DFT results

Task: estimate the DFT-r2SCAN result for BaGe2 (barium digermanide) (P-3m1, #164).
Answer: frequency of the lowest Γ-point optical mode (negative values denote imaginary frequencies) 101.2 cm⁻¹

Q: What does DFT-HSE06 give for Cs3TlF4 (R3m, #160) (ε_biax = +2% in the (0001) plane, all other strains zero)?
A: The frequency of the lowest Γ-point optical mode (negative values denote imaginary frequencies) is 37.35 cm⁻¹.

Task: estimate the vdW-DF3-opt1 result for K2ZnZrS4 (P2/m).
Answer: frequency of the lowest Γ-point optical mode (negative values denote imaginary frequencies) -34.20 cm⁻¹

Task: estimate the SevenNet-l3i5 (machine-learned potential) result for TiRh2Ni (P4/mmm).
Answer: frequency of the lowest Γ-point optical mode (negative values denote imaginary frequencies) 98.55 cm⁻¹